Calculated properties

formula & space group & method & heat of formation [eV per atom] \\
\hline
RhPt6Cu5 & No. 71 & DFT (r2SCAN) & -0.13 \\
ScTi5C6 & No. 12 & DFT (r2SCAN) & -0.86 \\